Within harmonic transition-state theory on rev-vdW-DF2, MoF6* + AlH3* → MoF5* + AlH3F* on Mo(110) (remark: this method missed its lab check on barriers; an adsorbed state has a lower form, perhaps behind a barrier; only an estimate, as no saddle converged; a reactant or product has no intact minimum; further bonds break past the saddle) is found to have a log10 of the site-normalized forward rate constant in s⁻¹ at unit coverages, 200 °C of -2.5, a log10 of the site-normalized forward rate constant in s⁻¹ at unit coverages, 300 °C of 0.1 and a log10 of the site-normalized forward rate constant in s⁻¹ at unit coverages, 400 °C of 2.0.
Within harmonic transition-state theory on r²SCAN+rVV10//rev-vdW-DF2, the dissociation of adsorbed CHNH2 into adsorbed CNH2 and H on Ru(0001) (remark: the same calculation in rev-vdW-DF2 missed its lab check on barriers) is found to have a log10 k_fwd (s⁻¹) at 200 °C of 13.0, a log10 k_fwd (s⁻¹) at 300 °C of 13.1, a log10 k_fwd (s⁻¹) at 400 °C of 13.1 and a log10 of the reverse rate constant in s⁻¹ at 300 °C, per site at unit coverages of 5.5.
the reaction Ir(MeCp)* → Ir(cyclo[C(CH2)CHCHCHCH])* + H* on Ir(111) was studied in harmonic transition-state theory on r²SCAN+rVV10//rev-vdW-DF2 (remark: the same calculation in rev-vdW-DF2 missed its lab check on barriers; the barrier may be too low, as DFT didn't follow the whole path), where its log10 k_fwd (s⁻¹) at 200 °C equals 2.7, its log10 k_fwd (s⁻¹) at 300 °C equals 4.4, its log10 k_fwd (s⁻¹) at 400 °C equals 5.5 and its log10 of the reverse rate constant in s⁻¹ at 300 °C, per site at unit coverages equals 4.4.
Within harmonic transition-state theory on optB88-vdW//rev-vdW-DF2, the reaction Rh(cod)(Cp)* → Rh(cyclo[CCH2CH2CHCHCH2CH2CH])(Cp)* + H* on Rh(211) (cod: 1,5-cyclooctadiene) (remark: the same calculation in rev-vdW-DF2 missed its lab check on barriers) is found to have a log10 k_fwd (s⁻¹) at 200 °C of 9.5, a log10 k_fwd (s⁻¹) at 300 °C of 10.2, a log10 k_fwd (s⁻¹) at 400 °C of 10.6, a log10 of the reverse rate constant in s⁻¹ at 300 °C, per site at unit coverages of -4.4 and a log10 of the reaction probability per incident gas molecule at 300 °C of 0.0.